Compound; Symmetry; Method; Calculated band gap [eV]
BaPdTe2O6; No. 15; SCAN0; 4.4